First-principles data

* PuTe2 (space group P4/nmm), (100) surface, 10.9 Å film: HSE06 hybrid DFT DOS near E_F (about ±0.2 eV) 0.252 states/eV per atom, spin polarisation in the vicinity of the Fermi level 49.73 %, largest local spin magnetic moment μ_spin 4.873 μB
* SScSe (space group P21, No. 4), (1 0 0) facet, d_slab = 14.7 Å: r2SCAN+D3(BJ)-ATM (remark: doubtful: the cells may differ in a second way, such as a distortion that only some of them made, so their differences needn't come from the stated change) ionization potential 4.7 eV